| formula | symmetry | case | functional | remark | result |
|---|---|---|---|---|---|
| 4H-SiC | P63mc | Be on Si's site next to vanadium (V, which isn't a vacancy) on Si's site, 4H polytype, charge -1, on the Si site with 4 C at 1.88 to 1.89 Å and the Si site with 4 C at 1.89 to 1.90 Å, atom: Be with 4 C at 1.86 to 2.05 Å, part of the defect | r2SCAN ΔSCF | such values missed their lab check, which had only other elements | Be 1s XPS chemical shift vs. Be on the Si site (q = -2) 0.77 eV |
| C | Fd-3m | Be on C's site next to interstitial H, charge -1, atom: Be with 1 H at 1.22 Å and 4 C at 1.59 to 1.87 Å, part of the defect | PBEsol ΔSCF on r2SCAN geometries | such values missed their lab check, which had only other elements; one k-point can split like atoms by about 0.3 eV | Be 1s XPS chemical shift vs. Be on the C site (q = -2) 2.60 eV |
| AlN | - | pair made of B at the Al position and Be at the Al position, charge -1, atom: Be with 4 N at 1.79 to 1.98 Å, part of the defect | PBEsol ΔSCF on r2SCAN geometries | such values missed their lab check, which had only other elements | Be 1s XPS chemical shift vs. Be on the Al site (q = -1) 0.15 eV |
| c-BN | - | pair made of Be at the B position and the H interstitial, charge 0, atom: Be with 1 H at 1.40 Å and 3 N at 1.56 to 1.63 Å, part of the defect | r2SCAN ΔSCF | such values missed their lab check, which had only other elements | Be 1s XPS chemical shift vs. Be on the B site (q = -1) 2.02 eV |